Crystal & Symmetry & System & Functional & Average volume per atom [A^3/atom] \\
\hline
GaY$_{3}$Zn$_{2}$ & P$\bar{3}$m1 & +1.6% biaxial strain in the (0001) plane & SevenNet-0 (machine-learned potential) & 23.3 \\
CaCoSb$_{2}$ & P4/nmm & at 4 GPa & MACE-MPA-0 (machine-learned potential) & 22.0 \\